Compound & Space group & Case & Theory & Mean isomer shift against Ru metal [mm/s] \\
\hline
tetragonal Sc4MnRu5 & P4/mmm & 99Ru Mössbauer resonance & DFT-r2SCAN & -0.12 \\
orthorhombic TiRuSi & Ima2 & 99Ru Mössbauer resonance & DFT-r2SCAN & -0.18 \\
orthorhombic HfRu6Al5 & Immm & 99Ru Mössbauer resonance & DFT-r2SCAN & -0.36 \\
tetragonal Y2Ru5ZnB2 & P4/mbm & 99Ru Mössbauer resonance & DFT-r2SCAN & -0.27 \\
tetragonal Ru3AlGe2 & P4/mmm & 99Ru Mössbauer resonance & DFT-r2SCAN & -0.57 \\
tetragonal LaTa2Ru3 & P4/mmm & 99Ru Mössbauer resonance & DFT-r2SCAN & -0.02 \\
tetragonal Ba4Ru3O10 & I4/mmm & 99Ru Mössbauer resonance & DFT-r2SCAN & -0.38 \\
monoclinic Ba2Ru3O10 & C2/m & 99Ru Mössbauer resonance & DFT-r2SCAN & 0.11 \\
tetragonal NbV3Ru4 & P4/mmm & 99Ru Mössbauer resonance & DFT-r2SCAN & 0.09 \\
TaRu3 & P-6m2 & 99Ru Mössbauer spectrum & DFT-r2SCAN & 0.01 \\
tetragonal Zr5Ru4Ag & P4/mmm & 99Ru Mössbauer resonance & DFT-r2SCAN & -0.02 \\
orthorhombic Nb3Ru4Sn & Pmma & 99Ru Mössbauer resonance & DFT-r2SCAN & -0.20 \\
Y5Ru19P12 & P-62m & 99Ru Mössbauer spectrum & DFT-r2SCAN & -0.39 \\
trigonal Ra6Ru3O12Cl2 & P-3m1 & 99Ru Mössbauer resonance & DFT-r2SCAN & -0.04 \\
monoclinic ordered RuTe0.5Se1.5 & Pm & 99Ru Mössbauer resonance & r2SCAN+rVV10 & -0.46 \\
tetragonal Ta2Ru5SiB2 & P4/mbm & 99Ru Mössbauer resonance & DFT-r2SCAN & -0.21 \\
orthorhombic V5FeRu6 & Cmmm & 99Ru Mössbauer resonance & DFT-r2SCAN & 0.04 \\
rhombohedral Zr3Ru4Al & R-3m & 99Ru Mössbauer resonance & DFT-r2SCAN & -0.19 \\
tetragonal Nb2Ru5SiB2 & P4/mbm & 99Ru Mössbauer resonance & DFT-r2SCAN & -0.20 \\
orthorhombic Sc5CrRu6 & Immm & 99Ru Mössbauer resonance & DFT-r2SCAN & -0.10 \\
TiV5Ru6 & Immm & 99Ru Mössbauer spectrum & DFT-r2SCAN & 0.06 \\
monoclinic Nb4MnRu5 & C2/m & 99Ru Mössbauer resonance & DFT-r2SCAN & 0.00 \\
orthorhombic CoRu5Ga6 & Immm & 99Ru Mössbauer resonance & DFT-r2SCAN & -0.58 \\
hexagonal LuRu2 & P6_3/mmc & 99Ru Mössbauer resonance & DFT-r2SCAN & 0.15 \\
tetragonal NbRu3Al2 & P4/mmm & 99Ru Mössbauer resonance & DFT-r2SCAN & -0.27 \\
rhombohedral Ta2Ru3Ge2 & R3m & 99Ru Mössbauer resonance & DFT-r2SCAN & -0.31 \\
orthorhombic Ti5Ru6Sn & Immm & 99Ru Mössbauer resonance & DFT-r2SCAN & -0.14 \\
tetragonal Sc4TiRu5 & P4/mmm & 99Ru Mössbauer resonance & DFT-r2SCAN & -0.08 \\
monoclinic MoRu5 & Cm & 99Ru Mössbauer resonance & DFT-r2SCAN & 0.04 \\
monoclinic Y5Ru3 & C2/m & 99Ru Mössbauer resonance & DFT-r2SCAN & 0.16 \\
orthorhombic CaRu4Si2 & Cmmm & 99Ru Mössbauer resonance & DFT-r2SCAN & -0.07 \\
tetragonal V4MnRu5 & P4/mmm & 99Ru Mössbauer resonance & DFT-r2SCAN & 0.03 \\